DFT results

When the (100) face of CrP2 (chromium phosphide) [C2/m, No. 12] (14.1 Å thick) is calculated with LDA, the electron work function is 4.86 eV. When the (11-20) Ta2Na2SeS3 surface [P3m1, No. 156] (8.5 Å thick) is calculated with HISS, the electron work function is 3.62 eV. When a (110) film of Ca3Pd2Au (about 7 Å thick) is calculated with WC, the electron work function is 3.17 eV. We ran LDA on the (110) face of Ag-Cu compound Ag9Cu [P4/m, No. 83] (13.5 Å thick) and found that its electron work function is 4.23 eV. We ran HSE06 on the (100) surface of WCrB2 [I41md] (6.0 Å film) and found that its electron work function is 4.65 eV. We ran PBEsol on a (100)-oriented film of SrMnRhGe2 (strontium manganese rhodium germanide) (around 8 Å in thickness) and found that its electron work function is 3.70 eV. We ran vdW-DF3-opt2 on the (11-20) face of Ba2Pd6AlSb (barium palladium aluminum antimonide) [R-3m, No. 166] (13.7 Å thick) (remark: doubtful: the cells may differ in a second way, such as a distortion that only some of them made, so their differences needn't come from the stated change) and found that its electron work function is 4.26 eV. We ran r2SCAN-L on the (110) face of Ni5Si2 (nickel silicide) [Cccm, No. 66] (10.0 Å thick) and found that its electron work function is 4.74 eV.